First-principles data

Compound  Space group  Functional  Remark  ΔHf [eV per atom]
KNa4CuSb2  R-3m  SevenNet-0+D3(BJ) (machine-learned potential)  -  -0.4
ZnFeNiO4  Imma  PBEsol  doubtful: it includes the strain energy of another functional's geometry  -1.2
PtCdAl2  P-3m1, trigonal  PBEsol  -  -0.4
BaMn3Cr4O12  Im-3  PBE+U  -  -2.3
CaCo2As2  I4/mmm, tetragonal  PET-OMat-S (machine-learned potential)  -  -0.6
Y2Bi2NCl  P3m1, trigonal  optB88-vdW  doubtful: it includes the strain energy of another functional's geometry  -1.0
ordered Hg0.5Zn0.5S0.75Se0.25  Pm, monoclinic  PBE+D3  -  -0.5
InScO3  Pm-3m  PBEsol  -  -1.8